DFT results

vanadium tin sulfide (VSn2S6) [C2/m], atomically thin sheet, 2 layers
functional: r2SCAN+rVV10
maximum spin magnetic moment on a single atom: 1.171 μ_B